Simulation summary

At the HSE06@PBE level, RbSO2F (P2_1/m, No. 11) (biaxially strained by +1% in the (001) plane) shows a calculated minimum direct band gap of 5.745 eV.